## Al₄In₂S₃Se₃ (Cm, #8)
HSE06+D3(BJ) results
compression modulus: 32 GPa